* HfO2(001) (monoclinic, clean surface), surface Hf atom (bonded to 6 O; 0.8 Å below the adsorbate-free surface's top heavy atom) beside intact adsorbed pyridine, adsorption density 0.95 nm⁻²: r2SCAN+rVV10 (remark: the surface is metastable, as it has a lower form; a bond of the surface opens) minimum bond distance r_min(Hf–O) 2.01 angstrom, maximum bond distance r_max(Hf–O) 2.28 angstrom